Simulation summary

| Compound | System | Theory | Remark | Result |
|---|---|---|---|---|
| gas-phase protolysis Co(Me-amd)2 + HCOOH → Co(Me-amd)(HCOO) + HMe-amd | HMe-amd: N,N'-dimethylacetamidine, Me-amd: N,N'-dimethylacetamidinate | collision theory for hard spheres 5 Å across | not checked against measurements; no saddle was found, and the real rate may be far lower | log10 of an upper bound on the rate constant in cm³ molecule⁻¹ s⁻¹ (100 °C, high-pressure limit) -9.4; log10 of an upper bound on the rate constant in cm³ molecule⁻¹ s⁻¹ (200 °C, high-pressure limit) -9.4; log10 of an upper bound on the rate constant in cm³ molecule⁻¹ s⁻¹ (300 °C, high-pressure limit) -9.4; log10 of an upper bound on the rate constant in cm³ molecule⁻¹ s⁻¹ (400 °C, high-pressure limit) -9.3 |
| gas-phase ligand exchange between NiCl$_{2}$ and Ga(CH$_{3}$)$_{3}$ to form Ni(CH$_{3}$)Cl and Ga(CH$_{3}$)$_{2}$Cl | - | collision-limit rate theory on PBE0-D3(BJ)//ωB97X-D3(BJ) | not checked against measurements; no saddle was found, and the real rate may be far lower; the pair may be trapped as a complex | log10 of an upper bound on the rate constant in cm³ molecule⁻¹ s⁻¹ (100 °C, high-pressure limit) -9.7; log10 of an upper bound on the rate constant in cm³ molecule⁻¹ s⁻¹ (200 °C, high-pressure limit) -9.6; log10 of an upper bound on the rate constant in cm³ molecule⁻¹ s⁻¹ (300 °C, high-pressure limit) -9.5; log10 of an upper bound on the rate constant in cm³ molecule⁻¹ s⁻¹ (400 °C, high-pressure limit) -9.5 |
| the gas-phase ligand exchange MoCl5 + In(CH3)3 → Mo(CH3)Cl4 + In(CH3)2Cl | - | collision theory for hard spheres 5 Å across | not checked against measurements; no saddle was found, and the real rate may be far lower | log10 of an upper bound on the rate constant in cm³ molecule⁻¹ s⁻¹ (100 °C, high-pressure limit) -9.7; log10 of an upper bound on the rate constant in cm³ molecule⁻¹ s⁻¹ (200 °C, high-pressure limit) -9.6; log10 of an upper bound on the rate constant in cm³ molecule⁻¹ s⁻¹ (300 °C, high-pressure limit) -9.6; log10 of an upper bound on the rate constant in cm³ molecule⁻¹ s⁻¹ (400 °C, high-pressure limit) -9.5 |
| gas-phase reaction Mo(OH)$_{3}$Cl + H$_{2}$O → Mo(OH)$_{4}$ + HCl | - | collision-limit rate theory on ωB97M-V//ωB97X-D3(BJ) | this method missed its lab check on rates; no saddle was found, and the real rate may be far lower | log10 of an upper bound on the rate constant in cm³ molecule⁻¹ s⁻¹ (100 °C, high-pressure limit) -18.6; log10 of an upper bound on the rate constant in cm³ molecule⁻¹ s⁻¹ (200 °C, high-pressure limit) -16.5; log10 of an upper bound on the rate constant in cm³ molecule⁻¹ s⁻¹ (300 °C, high-pressure limit) -15.1; log10 of an upper bound on the rate constant in cm³ molecule⁻¹ s⁻¹ (400 °C, high-pressure limit) -14.1 |
| the gas-phase ligand exchange TiH3Cl + BH3 → TiH4 + BH2Cl | - | collision-limit rate theory on CCSD(T)//ωB97X-D3(BJ) | not checked against measurements; no saddle was found, and the real rate may be far lower; the pair may be trapped as a complex | log10 of an upper bound on the rate constant in cm³ molecule⁻¹ s⁻¹ (100 °C, high-pressure limit) -26.9; log10 of an upper bound on the rate constant in cm³ molecule⁻¹ s⁻¹ (200 °C, high-pressure limit) -23.2; log10 of an upper bound on the rate constant in cm³ molecule⁻¹ s⁻¹ (300 °C, high-pressure limit) -20.7; log10 of an upper bound on the rate constant in cm³ molecule⁻¹ s⁻¹ (400 °C, high-pressure limit) -19.0 |
| gas-phase insertion Al(CH3CH(CH3)O)(CH3)2 + GeH2 → Al(CH3CH(CH3)O)(GeH2CH3)(CH3) | - | collision theory for hard spheres 5 Å across | not checked against measurements; no saddle was found, and the real rate may be far lower; may be far slower at low pressure | log10 of an upper bound on the rate constant in cm³ molecule⁻¹ s⁻¹ (100 °C, high-pressure limit) -9.5; log10 of an upper bound on the rate constant in cm³ molecule⁻¹ s⁻¹ (200 °C, high-pressure limit) -9.4; log10 of an upper bound on the rate constant in cm³ molecule⁻¹ s⁻¹ (300 °C, high-pressure limit) -9.4; log10 of an upper bound on the rate constant in cm³ molecule⁻¹ s⁻¹ (400 °C, high-pressure limit) -9.4 |
| the gas-phase protolysis Cu(hfac)(vtms) + CH3OH → Cu(CH3O)(vtms) + Hhfac | Hhfac: hexafluoroacetylacetone (enol), hfac: hexafluoroacetylacetonate, vtms: vinyltrimethylsilane, SiC5H12 | collision-limit rate theory on PW6B95-D3(BJ)//ωB97X-D3(BJ) | the same calculation in ωB97M-V missed its lab check on rates; no saddle was found, and the real rate may be far lower | log10 of an upper bound on the rate constant in cm³ molecule⁻¹ s⁻¹ (100 °C, high-pressure limit) -27.5; log10 of an upper bound on the rate constant in cm³ molecule⁻¹ s⁻¹ (200 °C, high-pressure limit) -23.3; log10 of an upper bound on the rate constant in cm³ molecule⁻¹ s⁻¹ (300 °C, high-pressure limit) -20.6; log10 of an upper bound on the rate constant in cm³ molecule⁻¹ s⁻¹ (400 °C, high-pressure limit) -18.7 |
| vapor-phase conversion of YCl$_{3}$ to Y(N(CH$_{3}$)$_{2}$)Cl$_{2}$ by protonolysis with HN(CH$_{3}$)$_{2}$ (byproduct HCl) | - | collision-limit rate theory on PBE0-D3(BJ)//ωB97X-D3(BJ) | the same calculation in ωB97M-V missed its lab check on rates; no saddle was found, and the real rate may be far lower; the pair may be trapped as a complex | log10 of an upper bound on the rate constant in cm³ molecule⁻¹ s⁻¹ (100 °C, high-pressure limit) -24.9; log10 of an upper bound on the rate constant in cm³ molecule⁻¹ s⁻¹ (200 °C, high-pressure limit) -21.8; log10 of an upper bound on the rate constant in cm³ molecule⁻¹ s⁻¹ (300 °C, high-pressure limit) -19.7; log10 of an upper bound on the rate constant in cm³ molecule⁻¹ s⁻¹ (400 °C, high-pressure limit) -18.3 |
| gas-phase ligand exchange between Ta(C$_{2}$H$_{5}$)F$_{4}$ and Zn(C$_{2}$H$_{5}$)$_{2}$ to form Ta(C$_{2}$H$_{5}$)$_{2}$F$_{3}$ and Zn(C$_{2}$H$_{5}$)F | - | collision-limit rate theory on PBE0-D3(BJ)//ωB97X-D3(BJ) | not checked against measurements; no saddle was found, and the real rate may be far lower; one step's saddle wasn't found in DFT | log10 of an upper bound on the rate constant in cm³ molecule⁻¹ s⁻¹ (100 °C, high-pressure limit) -18.0; log10 of an upper bound on the rate constant in cm³ molecule⁻¹ s⁻¹ (200 °C, high-pressure limit) -16.2; log10 of an upper bound on the rate constant in cm³ molecule⁻¹ s⁻¹ (300 °C, high-pressure limit) -15.0; log10 of an upper bound on the rate constant in cm³ molecule⁻¹ s⁻¹ (400 °C, high-pressure limit) -14.2 |
| the gas-phase ligand exchange In(C2H5)2Cl + Zn(C2H5)2 → In(C2H5)3 + Zn(C2H5)Cl | - | collision-limit rate theory on ωB97M-V//ωB97X-D3(BJ) | not checked against measurements; no saddle was found, and the real rate may be far lower | log10 of an upper bound on the rate constant in cm³ molecule⁻¹ s⁻¹ (100 °C, high-pressure limit) -11.1; log10 of an upper bound on the rate constant in cm³ molecule⁻¹ s⁻¹ (200 °C, high-pressure limit) -10.9; log10 of an upper bound on the rate constant in cm³ molecule⁻¹ s⁻¹ (300 °C, high-pressure limit) -10.8; log10 of an upper bound on the rate constant in cm³ molecule⁻¹ s⁻¹ (400 °C, high-pressure limit) -10.7 |
| gas-phase ligand exchange between Hf(CH$_{3}$O)$_{4}$ and Zn(C$_{2}$H$_{5}$)$_{2}$ to form Hf(C$_{2}$H$_{5}$)(CH$_{3}$O)$_{3}$ and Zn(C$_{2}$H$_{5}$)(CH$_{3}$O) | - | collision-limit rate theory on r2SCAN-D4//ωB97X-D3(BJ) | not checked against measurements; no saddle was found, and the real rate may be far lower | log10 of an upper bound on the rate constant in cm³ molecule⁻¹ s⁻¹ (100 °C, high-pressure limit) -22.8; log10 of an upper bound on the rate constant in cm³ molecule⁻¹ s⁻¹ (200 °C, high-pressure limit) -19.6; log10 of an upper bound on the rate constant in cm³ molecule⁻¹ s⁻¹ (300 °C, high-pressure limit) -17.5; log10 of an upper bound on the rate constant in cm³ molecule⁻¹ s⁻¹ (400 °C, high-pressure limit) -16.0 |
| the gas-phase oxidative addition Ru(PhEt) + PH3 → RuH(PhEt)(PH2) | PhEt: ethylbenzene | collision theory for hard spheres 5 Å across | not checked against measurements; no saddle was found, and the real rate may be far lower; one step's saddle wasn't found in DFT; needs a change of spin, so may be far slower; may be far slower at low pressure | log10 of an upper bound on the rate constant in cm³ molecule⁻¹ s⁻¹ (100 °C, triplet path, high-pressure limit) -9.4; log10 of an upper bound on the rate constant in cm³ molecule⁻¹ s⁻¹ (200 °C, triplet path, high-pressure limit) -9.3; log10 of an upper bound on the rate constant in cm³ molecule⁻¹ s⁻¹ (300 °C, triplet path, high-pressure limit) -9.3; log10 of an upper bound on the rate constant in cm³ molecule⁻¹ s⁻¹ (400 °C, triplet path, high-pressure limit) -9.3 |